Simulation summary

α-cristobalite SiO₂(101) with a single-silanol surface concentration of 4.9 × 10¹⁴ cm⁻², reaction O-AlMe(OiPr)* + N2H4 → O-Al(OiPr)(NHNH2)* + CH4 (co-reactant's ligand exchange; following O-H* + AlMe2(OiPr) → O-AlMe(OiPr)* + CH4; the grafted Al is bonded to one O and one OH of the surface), 1.63 nm² cell; r2SCAN+rVV10; vacuum-referenced highest occupied level of the unreacted slab: -6.75 eV; E_LUMO of the slab vs. vacuum (before the step): -1.47 eV; outward dipole moment of the cell at the transition state relative to the unreacted surface: 0.71 e Å